Computed values

Q: What does rev-vdW-DF2 give for Al(N(CH3)2) adsorbed on Al/Rh-terminated RhAl(110) precovered with 5.9 P per nm² (1.01 nm² surface supercell) (remark: the surface itself rearranges)?
A: The net atoms-in-molecules (AIM) charge of the adsorbate is 1.25 e, the change in surface work function after adsorption is -0.55 eV and the highest harmonic wavenumber of the adsorbate is 2995 cm-1.

Q: What does r²SCAN+rVV10 give for W(CO)₆/wz-ZnO(101̄0) (clean) (non-dissociative adsorption, θ = 0.75 nm⁻²)?
A: The net QTAIM charge of the adsorbate is -0.04 e and the E_vac(after adsorption) − E_vac(before adsorption) is -0.14 eV.

Task: estimate the rev-vdW-DF2 result for CO-precovered Ru(101̄5) (8.9 CO per nm²) with adsorbed CO₂ (1.35 nm² surface supercell) (remark: the layer rearranges into a higher form than its reference, and a lower one may exist; the search may have missed a lower arrangement of the layer).
Answer: net atoms-in-molecules (AIM) charge of the adsorbate -0.89 e, change in surface work function after adsorption -0.02 eV and highest harmonic wavenumber of the adsorbate 1349 cm-1

Task: estimate the rev-vdW-DF2 result for a MoO₂Cl₂ adsorbate on Si-terminated Mo₃Si(110) bearing 17.7 Mo atoms nm⁻² (1.35 nm² surface supercell) (remark: an adsorbed state may be short-lived; it may split as it lands).
Answer: net atoms-in-molecules (AIM) charge of the adsorbate -2.19 e, change in surface work function after adsorption 0.65 eV and highest harmonic wavenumber of the adsorbate 634 cm-1